Simulation summary

1. BaHfGeO5 in C2/c: r2SCAN ΔE_f -2.98 eV/atom
2. CaV2(P2O7)2 in P-1: r²SCAN+U ΔE_f -2.69 eV/atom
3. Na3LaCe2Se6 in C2/m: r²SCAN+rVV10 ΔE_f -1.97 eV/atom
4. Sc4RhPd2 in Cmmm: r2SCAN ΔE_f -0.79 eV/atom
5. EuGe2VO7 in C2: r²SCAN+U ΔE_f -2.39 eV/atom
6. BaAg2GeSe2S2 in C2: r²SCAN+rVV10 ΔE_f -0.88 eV/atom
7. HfZnIn in P-6m2: r2SCAN ΔE_f -0.20 eV/atom
8. V6AlSb in Pm-3: r2SCAN ΔE_f -0.22 eV/atom